{"compound": "NiAs-type AuSn", "system": "+1% uniaxial strain along [0001]", "method": "GAM", "lowest zone-center optical phonon frequency (negative if imaginary) [cm⁻¹]": 48.62}
{"compound": "ZnGa2SiAs2P2", "space_group": "Fmm2", "method": "HSE06 hybrid DFT", "V/N [Å3/atom]": 21.0}